First-principles data

substitutional Ti on the Mo site next to Te vacancy in freestanding 2H-MoTe2 monolayer | rev-vdW-DF2 (remark: not checked against measurements) | binding energy of the complex for neutral pair from neutral constituents (energy released on pairing) 0.38 eV